DFT results

r²SCAN predicts that Bi3ZrNbO9 [P21] has a calculated bandgap of 3.31 eV.
r2SCAN+rVV10 predicts that RbBS₂ [R3̄c, #167] has a calculated bandgap of 3.10 eV.
r2SCAN+rVV10 gives Sr₆Te₅Se [C2/m, #12] a calculated bandgap of 2.12 eV.
r²SCAN gives AlNa₃H₆ [P2₁/c, #14] a calculated bandgap of 3.54 eV.